| compound | system | theory | remark | log10 of the reactive uptake coefficient at 300 °C, excluding site blocking by the layer |
|---|---|---|---|---|
| the reaction Mo(CH2CHCH2)Cp(CO)2* → Mo(CH2CHCH2)(CO)2* + (Cp)* on Mo(321) precovered with 10.8 H per nm² | 1.67 nm² cell | harmonic transition-state theory on RPBE//rev-vdW-DF2 | the barrier may be too high, as the path starts above the reactants' lowest state; may be too fast, as any rise to the separated fragments isn't counted | -15.7 |
| CH3CH(CH3)OH(ads) → CH3C(CH3)OH(ads) + H(ads) on Ru(0001) at a PhEt precoverage of 1.3 nm⁻² | 1.59 nm² cell, PhEt: ethylbenzene | harmonic transition-state theory on rev-vdW-DF2 | this method missed its lab check on clean surfaces' barriers; any barrier to entering the layer is left out; may be too fast, as any rise to the separated fragments isn't counted | -3.1 |